Computed values

Compound; Symmetry; Case; Functional; γ_surf [J m⁻²]
Mg2NiNb2O8; C2/c; (11-1) surface; r2SCAN meta-GGA; 1.24
monoclinic K3Sr2SbO6; C2/m; (10-1) surface; r2SCAN meta-GGA; 0.52
rhombohedral RbCd4As3; R-3m; (0001) surface; r2SCAN meta-GGA; 0.39
orthorhombic Ba2Al3Si; Pmm2; (012) surface; r2SCAN meta-GGA; 0.75
monoclinic Hg2InBi5; Cm; (100) surface; r²SCAN+rVV10; 0.45
trigonal ScHf3N; P3m1; (0001) surface; r2SCAN meta-GGA; 1.71
orthorhombic LaSeI; Pmmn; (001) surface; r2SCAN meta-GGA; 0.02
orthorhombic Rb2Te3; Pnma; (011) surface; r2SCAN meta-GGA; 0.15